DFT results

Compound	Space group	Case	experiment	Theory	Remark	Result
NaCuC₂(110) surface	P4/mmm, tetragonal	film thickness 13.1 Å	-	r²SCAN	-	ionization potential 5.22 eV
Sc5BiSb3Te	Cm	-	-	GAM	-	mean density of states in a window of roughly ±0.4 eV centred on E_F 0.349 states/eV per atom
Ba2ZnWO6	Fm-3m	Ta substituting for W, 1 in 4	-	GGA-PBEsol	-	largest local magnetic moment (spin contribution) 0.075 μB
LuNiGa₂	Cmcm, orthorhombic	-	-	PET-OMat-S (machine-learned potential)	-	ΔH_f -0.64 eV atom⁻¹
HfZr₂Cu	P4/mmm, tetragonal	-	-	MACE-MPA-0 (machine-learned potential)	-	volume per atom 20.1 Å3/atom
Ta₂CSeTe	P3m1, trigonal	-	-	HSE06+D3(BJ)	doubtful: it includes the strain energy of another functional's geometry	ΔH_f -0.77 eV atom⁻¹
Ag6GeSO8	I41/amd	Mg substituting for Ag (4-fold site), 1 in 12	-	r²SCAN	-	cell parameter along the c axis 18.92 angstrom; mean distance between the dopant and its 4 nearest neighbours 2.090 angstrom; relative change in mean atomic volume 1.105 %
YPd6Sb4	P-6m2	P substituting for Sb (6-fold site), 1 in 12	-	r2SCAN+SOC	-	mean density of states in a window of roughly ±0.4 eV centred on E_F 0.425 states/eV per atom
wolframite-type ScNbO4	P2/c	Ga substituting for Nb, 1 in 4	-	r²SCAN	-	cell parameter a 4.801 angstrom; unit cell dimension b 5.693 angstrom; cell parameter along the c axis 5.119 angstrom; mean distance between the dopant and its 6 nearest neighbours 1.984 angstrom; relative change in mean atomic volume -0.227 %
CoCrAs2	Pmn21	-	-	MACE-MPA-0 (machine-learned potential)	-	ΔH_f -0.22 eV atom⁻¹
Mg₃ZrCu₈	P3m1, trigonal	Co_Cu (site 1 of 4), 1 out of 24	-	GGA-PBEsol	-	substitutional energy 0.76 eV
MnFeGe	Pmmn, orthorhombic	Co_Fe, 1 out of 8	-	r2SCAN+rVV10	-	mean density of states in a window of roughly ±0.4 eV centred on E_F 0.496 states/eV per atom; spin polarization ratio near the Fermi energy -33.52 %; net spin magnetization integrated over the cell 43.55 μB; largest local magnetic moment (spin contribution) 3.400 μB
YHfN2	R-3m	(11-20) surface, 8.2 Å film	-	r2SCAN+SOC	-	surface energy 2.63 J/m²
Bi₂MoO₆	P4₂/mnm, tetragonal	-	Bi2MoO6 (aurivillius, Pca21): band gap 2.7 eV	HSE	-	calculated largest gap near E_F 1.685 eV; calculated energy separation between the highest filled and lowest empty states 1.685 eV
AgIn3Sb2Te2	P-4m2	Al substituting for In (next to 2 Sb and 2 Te), 1 in 12	-	SCAN+rVV10	doubtful: it includes the strain energy of another functional's geometry	substitutional energy -0.12 eV
Mg₁₀Ag₁₂CdPb	C2/m, monoclinic	-	-	GGA-PBEsol	-	calculated band gap E_g 0.00 eV
AgHS	Aem2, orthorhombic	-	-	PET-OMAD-S+D3(BJ) (machine-learned potential)	-	ΔH_f -0.09 eV atom⁻¹
In₈PAs₇	Pmm2, orthorhombic	Si_As (site 5 of 5), 1 out of 14	-	HSE	-	calculated largest gap near E_F 0.301 eV; calculated energy separation between the highest filled and lowest empty states 0.000 eV
CoPdNi2	P4/mmm	Zn substituting for Co, 1 in 8	-	r²SCAN	-	cell parameter a 2.592 angstrom; cell parameter along the c axis 7.047 angstrom; mean distance between the dopant and its 12 nearest neighbours 2.523 angstrom; relative change in mean atomic volume 0.631 %
Ta₂AlC	R3m, rhombohedral	V_C⁰, 28-atom supercell	-	r²SCAN	-	mean density of states in a window of roughly ±0.4 eV centred on E_F 0.317 states/eV per atom
Ru₂PtGa₃	-	(010)-cut slab, ≈13-Å-thick layer, film plane {110} in the underlying cubic frame, outermost Ru exchanged for Ir	-	rMS-RPBEl	-	mean density of states in a window of roughly ±0.2 eV centred on E_F 0.254 states/eV per atom
Mg2Cu	Fddd	-	a = 5.29, c = 18.33 Å (on the paper's own axes)	r²SCAN	-	cell parameter a 5.203 angstrom; unit cell dimension b 8.949 angstrom; cell parameter along the c axis 18.21 angstrom
CsKSiH₆(110) surface	F-43m, cubic	film thickness 11.4 Å	-	HISS+SOC	-	EA 1.65 eV
YLF (LiYF₄)	I4₁/a, tetragonal	(001) surface, film thickness 5.3 Å	bulk LiYF4 (I41/a): band gap 10.5 eV	HISS	-	calculated band gap E_g 9.93 eV